a mean-field microkinetic model on RPBE//rev-vdW-DF2 (worse than guessing on published processes) predicts that thermal ALD of Rh on Rh(111) from Rh(Me-amd)(CO)2, then H2O (doses: 10 Pa for 2 s then 100 Pa for 10 s, with 5 s purges, Me-amd: N,N'-dimethylacetamidinate) (remark: this model missed its lab check; the model has no sink for the precursor's carbon, so any that stays limits growth; self-limited growth; growth that counts as self-limited may still rise with the dose) has a net Rh deposition per ALD cycle at 200 °C of 6.2 atoms/nm².